Computed values

Calculations on C22H20CuN4O6 (#2) with r2SCAN+rVV10 yield a G of 7.4 GPa, a Young's modulus of 19.4 GPa, a ν of 0.30, a mass density of 1.68 g/cm^3, a bulk modulus (K) of 12.6 GPa and a universal elastic anisotropy index of 21.

Calculations on KAsF6 (R-3) with DFT (r2SCAN) yield a G of 11.4 GPa, a Young's modulus of 28.9 GPa, a ν of 0.27, a mass density of 3.43 g/cm^3, a bulk modulus (K) of 21.0 GPa and a universal elastic anisotropy index of 0.79.

Calculations on Ge3La3Pd (#44) with DFT (r2SCAN) yield a G of 28.1 GPa, a Young's modulus of 74.3 GPa, a ν of 0.32, a mass density of 6.88 g/cm^3, a bulk modulus (K) of 70.3 GPa and a universal elastic anisotropy index of 1.1.

With DFT (r2SCAN), we obtain for Al3MoY2 (#166) a G of 63.2 GPa, a Young's modulus of 156 GPa, a ν of 0.23, a mass density of 4.88 g/cm^3, a bulk modulus (K) of 95.6 GPa and a universal elastic anisotropy index of 0.14.

Calculations on FePt6Sn (#123) with DFT (r2SCAN) yield a G of 74.1 GPa, a Young's modulus of 201 GPa, a ν of 0.36, a mass density of 18 g/cm^3, a bulk modulus (K) of 233 GPa and a universal elastic anisotropy index of 0.19.

With DFT (r2SCAN), we obtain for Hf3SiO8 (P-43m) a G of 99.0 GPa, a Young's modulus of 263 GPa, a ν of 0.33, a mass density of 9.20 g/cm^3, a bulk modulus (K) of 253 GPa and a universal elastic anisotropy index of 0.12.

Calculations on Ca2FeSi2 (#12) with DFT (r2SCAN) yield a G of 46.0 GPa, a Young's modulus of 110 GPa, a ν of 0.20, a mass density of 3.09 g/cm^3, a bulk modulus (K) of 59.2 GPa and a universal elastic anisotropy index of 0.51.

With DFT (r2SCAN), we obtain for CrTi3S6 (P-31c) a G of 54.4 GPa, a Young's modulus of 128 GPa, a ν of 0.17, a mass density of 3.64 g/cm^3, a bulk modulus (K) of 63.3 GPa and a universal elastic anisotropy index of 0.20.